Computed values

formula & symmetry & case & theory & result \\
\hline
Cu4SeO & P-43m & - & DFT (LDA) & volume 16.3 Å³ per atom \\
Ga$_2$Cu$_2$STe$_3$ & C2 & under +5.4% shear between [100] and [010] & DFT-PBEsol & calculated E$_g$^dir 0.296 eV \\